According to LDA, In5Bi3 [I4/mcm] (uniaxial strain ∥ [110]: -3%) has a volume per atom of 27 A^3/atom.

At the PBEsol level, CoNiSi4 [Fd-3m] (remark: doubtful: it includes the strain energy of another functional's geometry) shows a ΔEf of -0.6 eV atom⁻¹.